Computed values

Within r²SCAN+rVV10, monolayer Al2Te3 in the α-In2Se3 structure (single-domain polarization reversal in a frozen cell, starting from fourfold metal below, sixfold above, reaction coordinate s = path length in all-atom coordinates) (remark: not checked against measurements) is found to have a height of the central anion above the average metal height at s = 0.28 Å of 0.42 angstrom, a height of the central anion above the average metal height at s = 0.56 Å of 0.40 angstrom, a height of the central anion above the average metal height at s = 0.84 Å of 0.37 angstrom, a height of the central anion above the average metal height at s = 1.14 Å of 0.32 angstrom, a height of the central anion above the average metal height at s = 1.44 Å of 0.27 angstrom and a height of the central anion above the average metal height at s = 1.75 Å of 0.20 angstrom.